Simulation summary

Zr4InGeN2 [P-6m2], neutral N interstitial, 32-atom cell; PBEsol; N(E) within ~0.4 eV of EF: 0.412 states/eV per atom
La5Ru2Ga [Fmmm, orthorhombic], yttrium-for-lanthanum substitution (Y_La) (site 1 of 3), 1 in 20; HSE06; N(E) within ~0.4 eV of EF: 0.735 states/eV per atom
CaPt3P [C2/m, monoclinic], neutral vacancy on the platinum sublattice (V_Pt) (9-fold site), 30-atom cell; r2SCAN; N(E) within ~0.4 eV of EF: 0.359 states/eV per atom
MgSn4Se5 [C2/m, monoclinic]; HSE06; N(E) within ~0.4 eV of EF: 0.039 states/eV per atom
Hf5Zr2C7 [I4/mmm, tetragonal], nitrogen-for-carbon substitution (N_C) (next to 2 Hf and 4 Zr), 7.14% N; r2SCAN; N(E) within ~0.4 eV of EF: 0.125 states/eV per atom
LaCo2 [P6/mmm], Lu substituting for La, 1 in 8; HSE06; N(E) within ~0.4 eV of EF: 0.451 states/eV per atom; degree of spin polarisation around EF: -26.63 %; total spin magnetic moment of the cell: 19.55 μ_B; highest spin magnetic moment among all atomic sites: 1.835 μ_B
YMn4Al8 [I4/mmm, tetragonal]; LAK; N(E) within ~0.4 eV of EF: 0.550 states/eV per atom
Hf4Rh3Zn [I4/mmm]; BEEF-vdW; N(E) within ~0.4 eV of EF: 0.718 states/eV per atom
V2AlN [R-3m, rhombohedral]; vdW-DF2; N(E) within ~0.4 eV of EF: 0.969 states/eV per atom
Pd7Pb8 [P2/m, monoclinic]; r2SCAN; N(E) within ~0.4 eV of EF: 0.468 states/eV per atom
TiMnS4 [P2/m, monoclinic], arsenic-for-sulfur substitution (As_S) (next to 1 Mn and 2 Ti), 1 in 24; BEEF-vdW; N(E) within ~0.4 eV of EF: 0.349 states/eV per atom; degree of spin polarisation around EF: -15.51 %; total spin magnetic moment of the cell: 16.54 μ_B; highest spin magnetic moment among all atomic sites: 2.811 μ_B
RuCu3Al8 [Pm-3m, cubic], neutral aluminum-on-copper antisite (Al_Cu), 24-atom cell; PBEsol; N(E) within ~0.4 eV of EF: 0.389 states/eV per atom